First-principles data

transition-state theory on r²SCAN+rVV10 gives HfCl4 adsorbed on a full inhibitor layer of butyl(dimethylamino)dimethylsilane (bound by SiMe2(nBu)(NMe2) → SiC8H20N* + ½ H2; 1.3 per nm²), less one molecule per cell, on Cu (111), bare (1.48 nm² cell, gas at 10 Pa) (remark: not checked against measurements; with estimated vibrations) a log10 θeq of the intact molecule at 250 °C, neglecting reactions of 0.0.
r²SCAN+rVV10 predicts that tBuNH2 adsorbed on bare W(110) (coverage 0.88 per nm², intact) (remark: this method missed its lab check) has an E_slab+ads − E_slab − E_ads,free of -1.60 eV.